First-principles data

| Crystal | System | Method | Remark | Decadic logarithm of the rate constant for the forward step in s⁻¹ at 250 °C |
|---|---|---|---|---|
| bare Co(0001) | reaction C2H5O* → C2H5* + O* at a full inhibitor layer of ethanol (bound by EtOH → C2H5O* + ½ H2; 5.4 per nm²), 1.47 nm² cell | transition-state theory on optB88-vdW//r2SCAN+rVV10 | r2SCAN+rVV10 missed its lab check on layers' densities and losses; with estimated vibrations | 1.2 |
| aminated monoclinic HfO2(001), with 3.8 bridging NH2 and 3.8 bridging OH per nm² | reaction C4H9S* → C4H8 + S* + H* at a full inhibitor layer of butanethiol (bound by BuSH + NH2* → C4H9S* + NH3; 3.8 per nm²), 1.06 nm² cell | transition-state theory on ωB97M-V//r2SCAN+rVV10 | r2SCAN+rVV10 missed its lab check on layers' densities and losses; a higher saddle may lie on the way; other bonds change too; the slab has a lower form; with estimated vibrations | -17.9 |